First-principles data

W$_{3}$Ta$_{2}$CN$_{4}$ [P3m1] | GGA-PBEsol | elastic constant C33 813.2 GPa | elastic constant C44 177.4 GPa | Poisson's ratio (Hill average) 0.265 | longitudinal speed of sound in a polycrystal 6.547 km/s | transverse speed of sound in a polycrystal 3.700 km/s | elastic Debye temperature 562.7 K
Ir$_{2}$Nb$_{3}$Ta$_{3}$ [R32] | GGA-PBEsol | elastic constant C33 373.1 GPa | elastic constant C44 149.6 GPa | Poisson's ratio (Hill average) 0.293 | longitudinal speed of sound in a polycrystal 5.238 km/s | transverse speed of sound in a polycrystal 2.834 km/s | elastic Debye temperature 368.3 K
BiZrSc [P4/nmm] | r²SCAN | elastic constant C33 156.1 GPa | elastic constant C44 29.28 GPa | Poisson's ratio (Hill average) 0.321
InB$_{3}$As$_{2}$Sb$_{2}$ [P$\bar{4}$m2] | HSE | elastic constant C33 187.7 GPa | elastic constant C44 78.68 GPa | Poisson's ratio (Hill average) 0.208 | Vickers hardness (empirical estimate) 10.56 GPa | longitudinal speed of sound in a polycrystal 5.677 km/s | transverse speed of sound in a polycrystal 3.445 km/s
Cd$_{3}$Ir$_{2}$ [P$\bar{3}$m1] | BEEF-vdW | elastic constant C33 227.9 GPa | elastic constant C44 24.35 GPa | Poisson's ratio (Hill average) 0.409 | longitudinal speed of sound in a polycrystal 3.329 km/s | transverse speed of sound in a polycrystal 1.309 km/s | elastic Debye temperature 161.6 K
CrTi$_{2}$N [P$\bar{3}$m1] | GGA-PBEsol | elastic constant C33 288.6 GPa | elastic constant C44 37.18 GPa | highest zone-centre vibration of the computed cell 589.8 cm⁻¹ | largest spin moment on one atom 1.799 μB | Poisson's ratio (Hill average) 0.307 | longitudinal speed of sound in a polycrystal 6.653 km/s
Zn$_{2}$BC$_{2}$ [I4/mmm] | GGA-PBEsol | elastic constant C33 421.8 GPa | elastic constant C44 25.57 GPa | Poisson's ratio (Hill average) 0.369 | longitudinal speed of sound in a polycrystal 6.059 km/s | transverse speed of sound in a polycrystal 2.763 km/s | elastic Debye temperature 424.9 K
Ag$_{2}$SbGaO$_{4}$ [P$\bar{3}$m1] | HSE | elastic constant C33 344.8 GPa | elastic constant C44 11.94 GPa | Poisson's ratio (Hill average) 0.392 | longitudinal speed of sound in a polycrystal 4.648 km/s | transverse speed of sound in a polycrystal 1.958 km/s | elastic Debye temperature 271.7 K